low-cristobalite SiO2(101) with 4.9 single silanol groups per square nanometre, reaction O-WCl4* + AlHMe2 → O-WHCl3* + AlMe2Cl (ligand swap with a co-reactant; following O-H* + WCl5 → O-WCl4* + HCl; the grafted W is bonded to one O and one OH of the surface), surface cell area 1.63 nm² / r2SCAN+rVV10 (remark: not checked against measurements) / barrier height referenced to the adsorbed state 0.19 eV / transition-state energy relative to the separated reactants -1.49 eV / E_b,rev referenced to the adsorbed products 0.32 eV / ΔE‡_overall, largest rise from any state to a subsequent one, desorption step included 1.15 eV
clean TiN(100) surface, (cyclopentadienyl)tris(dimethylamido)hafnium adsorbed, 1.16 nm² surface unit cell / r2SCAN+rVV10 (remark: not checked against measurements; crowded by its periodic images) / energy change on adsorption of the intact molecule (negative if bound) -2.13 eV